With LAK, we obtain for Al on N's site in a stack of amorphous HfO2 between TiN(001) electrodes (2.6 Å from the electrode's outer plane at interface 1, at a site bonded to 5 Ti, 8.6×10¹³ per cm²) (remark: one site in one model; the defect moves or rebonds away from this site; includes a wider rearrangement of the stack; only its sign was checked against measurements) a shift of the electron barrier (positive if the effective work function rises) of -0.07 eV.
Calculations on the O vacancy in TiN(001)/a-ZrO2/TiN(001) (2.0 Å from the electrode's outer plane at interface 1, at a site bonded to 1 Ti + 3 Zr, 8.6×10¹³ per cm²) with DFT-PBEsol (remark: one site in one model; the oxide holds a little charge at the Fermi level; only its sign was checked against measurements) yield a shift of the electron barrier (positive if the effective work function rises) of -0.09 eV.